| Crystal | Space group | System | Method | Remark | Result |
|---|---|---|---|---|---|
| NiAl2O4 | I41/amd | Hf substituting for Ni, 1 in 4 | rMS-RPBEl | - | density of states within about 0.4 eV of the Fermi level 0.180 states/eV per atom; spin polarisation near the Fermi level -99.96 %; net spin moment of the cell 4 μB; largest spin moment on one atom 1.318 μB |
| Sb2Se | P-3m1 | Ge substituting for Sb (site 3 of 3), 1 in 24 | HSE06+D3(BJ) | - | calculated gap between filled and empty levels 0.000 eV |
| Ga$_{3}$IrY$_{2}$ | P6$_{3}$/mmc, no. 194 | Si$_\text{Ga}$, 1 out of 18 | PBEsol | - | density of states within about 0.4 eV of the Fermi level 0.615 states/eV per atom |
| CGe$_{3}$Si$_{6}$ | R3m, no. 160 | (11-20) surface plane, d$_{slab}$ = 5.6 Å | HSE06 | doubtful: the cells may differ in a second way, such as a distortion that only some of them made, so their differences needn't come from the stated change | work function 4.96 eV |
| CdHgSSe | Pmn21 | (100) surface, 10.6 Å film | LDA | - | calculated band gap 0.91 eV |
| C$_{2}$SiTi | R3m, no. 160 | (11-20) surface plane, d$_{slab}$ = 6.3 Å | sX-LDA | doubtful: the cells may differ in a second way, such as a distortion that only some of them made, so their differences needn't come from the stated change | electron affinity 3.82 eV |
| N2H3I3 | P21/m | neutral H vacancy (site 1 of 2), 32-atom cell | PBEsol+D3(BJ) | - | net spin moment of the cell 1 μB; largest spin moment on one atom 0.460 μB |
| monoclinic Ag3BaCaO6Sr | Cm | - | SevenNet-l3i5 (machine-learned potential) | - | volume 15.9 Å³ per atom |
| Al$_{8}$Ni$_{3}$ | C2/m, no. 12 | V$_\text{Ni}^{×}$ (next to 11 Al and 1 Ni), 33 atoms per supercell | LDA | - | density of states within about 0.4 eV of the Fermi level 0.470 states/eV per atom |
| MoNbSe$_{8}$Ta$_{2}$ | P-6m2, no. 187 | - | HSE06+D3(BJ) | - | density of states within about 0.4 eV of the Fermi level 0.437 states/eV per atom |
| In$_{3}$Ir$_{2}$ | P-3m1, no. 164 | (0001) surface plane, d$_{slab}$ = 5.5 Å | WC | doubtful | density of states within about 0.2 eV of the Fermi level 0.749 states/eV per atom |
| InSc$_{2}$Se | P6$_{3}$/mmc, no. 194 | (11-20) surface plane, d$_{slab}$ = 5.4 Å | PET-OMAD-S (machine-learned potential) | - | surface energy 0.99 J/m² |
| MgAuIn | F-43m | (110) surface, 9.1 Å film | PBEsol | - | work function 4.15 eV |
| MgTa4Rh5 | P4/mmm | (101) surface, 11.4 Å film | HSE06 | - | density of states within about 0.2 eV of the Fermi level 0.508 states/eV per atom |
| CoGeSn | F-43m, no. 216 | - | PBEsol | - | density of states within about 0.2 eV of the Fermi level 0.529 states/eV per atom; mean Fermi velocity 5.617 10⁵ m/s; shear modulus (Hill average) 34.95 GPa; Young's modulus (Hill average) 95.64 GPa; elastic constant C11 183.8 GPa; elastic constant C12 89.48 GPa |
| Zn4SeS2Te | I-4 | - | PBEsol+D3(BJ)+U | - | calculated band gap 1.82 eV |